Calculated properties

| Formula | Case | Method | Remark | Result |
|---|---|---|---|---|
| rearranged fluorinated m-HfO2(-111) with surface F, after 2.3 O/nm² are each replaced by 2 F | removal of one surface atom as HfF4(g), 1.31 nm² supercell | HSE06//r2SCAN+rVV10 | not checked against measurements; a rebuilt layer, which a real surface needn't reach; an upper bound | lowest removal energy found among the sites, with any ligands supplied by the surface 2.15 eV |
| neutral Rh atom interacting with a neutral W atom in vacuum | lowest-lying state found, unrestricted orbitals | scalar-relativistic CCSD(T) | less sure, as one determinant describes the pair poorly; unlike r2SCAN's | excess of α over β electrons at an interatomic distance of 2 Å 1 |
| cyclo[C(CH2CH3)(SiI)CHCHCHCH] on Ni-terminated δ-Ni2Si(100) (axes b < a < c) | - | rev-vdW-DF2 | - | net charge of the adsorbed species by Bader analysis -0.17 e; ΔΦ upon adsorption (1 adsorbate per 1.05 nm²) -0.67 eV; highest-frequency harmonic mode of the adsorbate 3062 1/cm |
| Al at the symmetric Σ7 (21-30)[0001] tilt GB in hexagonal close-packed Ru | sitting substitutionally on Ru positions, solute excess counted as 3.28 solute atoms per nm² | PBEsol + Landauer transport | the same calculation in r2SCAN missed its lab check on pure metals' clean boundaries; may not be converged | impurity-induced excess boundary resistance (resistance × area) 0.186 fΩ m²; AR 0.766 fΩ m²; R̄ 52.7 %; Landauer conductance divided by cross-sectional area 0.6887 ×10¹⁵ S/m² |